DFT results

HSE06 run on HfO2 [Pca21], interstitial O, net spin 0 μB at charge +2 and 1 μB at charge +1, in a metastable form at charge +1 (remark: a lower electronic state was found; one charge is never the lowest (negative U); the carrier changes its orbital on the way; such barriers missed their lab check, and real ones can be far lower) finished: Marcus barrier for electron capture in charge state +2 = 0.11 eV, ΔEb for hole capture, q = +1 (classical, from potential energy curves along the configuration coordinate) = 0.03 eV, Marcus barrier for valence-band hole capture by the +1 charge state = 0.06 eV
DD-r2SCAN run on InGaZnO4 [P2/m, no. 10], indium vacancy defect next to silicon incorporated on the gallium sublattice, with its cations ordered, on the In site with 6 O neighbours at a mean 2.19 Å, net spin 2 μB at charge 0 and 1 μB at charge -1 (remark: one charge is never the lowest (negative U); the same atoms are lower as another defect; such barriers missed their lab check, and real ones can be far lower) finished: Marcus barrier for electron capture in charge state 0 = 0.27 eV, Marcus barrier for valence-band hole capture by the -1 charge state = 0.04 eV
HSE06 run on rutile SnO2 [P42/mnm, no. 136], cobalt incorporated on the tin sublattice, net spin 1 μB at charge 0 and 2 μB at charge -1, in a metastable form at charge -1 (remark: a lower electronic state was found; such barriers missed their lab check, and real ones can be far lower) finished: Marcus barrier for electron capture in charge state 0 = 0.05 eV, ΔEb for hole capture, q = -1 (classical, from potential energy curves along the configuration coordinate) = 0.17 eV, Marcus barrier for valence-band hole capture by the -1 charge state = 0.11 eV
DD-r2SCAN run on m-ZrO2, magnesium incorporated on the zirconium sublattice, net spin 1 μB at charge +1 and 0 μB at charge 0 (remark: the same atoms are lower as another defect; from an extrapolated curve; such barriers missed their lab check, and real ones can be far lower) finished: Marcus barrier for electron capture in charge state +1 = 2.17 eV